Computed values

Within r2SCAN+D3(BJ), a substitutional Sn impurity at the P site (Sn$_{\mathrm{P}}$) in ordered CdGe$_{0.5}$Si$_{0.5}$P$_2$ [#82] (1 out of 20) is found to have a net spin moment of the cell of 1 μB and a largest spin moment on one atom of 0.123 μB.

Within DFT-PBEsol, a substitutional Er impurity at the Al site (Er$_{\mathrm{Al}}$) (site 1 of 2) in ordered In$_{0.375}$Ga$_{0.375}$Al$_{0.25}$As [#8] (1 out of 6) (remark: doubtful) is found to have a net spin moment of the cell of 2.752 μB and a largest spin moment on one atom of 2.632 μB.

Within DFT-PBEsol, a neutral N vacancy (site 2 of 6) in W2MoAl3N6 [P3m1] (48-atom cell) (remark: doubtful) is found to have a net spin moment of the cell of 0.000 μB.

A substitutional Ge impurity at the Se site (Ge$_{\mathrm{Se}}$) in zinc-blende MgSe (1 out of 27) was studied in TASK, where its net spin moment of the cell equals 1.982 μB and its largest spin moment on one atom equals 0.662 μB.

A neutral missing Tl atom (V$_{\mathrm{Tl}}$) in Cs$_2$TlCl$_5$ [#107] (32-atom simulation cell) was studied in DFT (LDA), where its net spin moment of the cell equals 1 μB and its largest spin moment on one atom equals 0.349 μB.

Within r2SCAN+D4, a substitutional As impurity at the Se site (As$_{\mathrm{Se}}$) in Cs$_2$CaSe$_2$ [#15] (1 out of 12) is found to have a net spin moment of the cell of 1 μB and a largest spin moment on one atom of 0.562 μB.

A neutral I vacancy (site 2 of 2) in KNa2ScI6 [R3] (30-atom cell) was studied in DFT-PBEsol, where its net spin moment of the cell equals 1 μB and its largest spin moment on one atom equals 0.460 μB.

Br substituting for Se (site 3 of 4) in Li2ZnGeSe4 [Pc] (1 in 16) was studied in DFT-r2SCAN, where its net spin moment of the cell equals 1 μB and its largest spin moment on one atom equals 0.240 μB.

A substitutional Cu impurity at the Mg site (Cu$_{\mathrm{Mg}}$) in MgAl$_2$O$_4$ spinel [#227] (12.5% Cu-doped) was studied in DFT-r2SCAN, where its net spin moment of the cell equals 1 μB and its largest spin moment on one atom equals 0.670 μB.

Within DFT-r2SCAN, a substitutional Pb impurity at the In site (Pb$_{\mathrm{In}}$) in InPO$_4$ [#141] (1 out of 8) is found to have a net spin moment of the cell of 1 μB and a largest spin moment on one atom of 0.297 μB.

A substitutional In impurity at the vanadium site (In$_{\mathrm{V}}$) (10-fold site) in SrV$_3$O$_7$ [#59] (1 out of 12) was studied in r2SCAN+rVV10, where its net spin moment of the cell equals 10 μB and its largest spin moment on one atom equals 0.776 μB.

Within DFT-r2SCAN, a substitutional C impurity at the N site (C$_{\mathrm{N}}$) in Ga$_3$AlN$_3$P [#160] (1 out of 12) is found to have a net spin moment of the cell of 1 μB and a largest spin moment on one atom of 0.375 μB.